r²SCAN run on C dangling bond (backed by three Si, a C adatom over a second-layer C) near the interface of nitrided SiO2 on the polar faces of 4H-SiC, 0.5 Å into the amorphous SiO2 from interface 1, the Si face, (0001), of 4H-SiC against nitrided SiO2, total charge +1, reaction: C-H + H on an anion → bare C + H2 (remark: one path at one site in one model; the bonds that change differ from those named; an end point may not be fully relaxed; the path dips below its start; the reactants have a lower arrangement; the same calculation in HSE06 missed its lab check) finished: energy of the initial state relative to the neutral dangling bond alone, H2 in the gas and a hole at the valence edge of 4H-SiC = -2.18 eV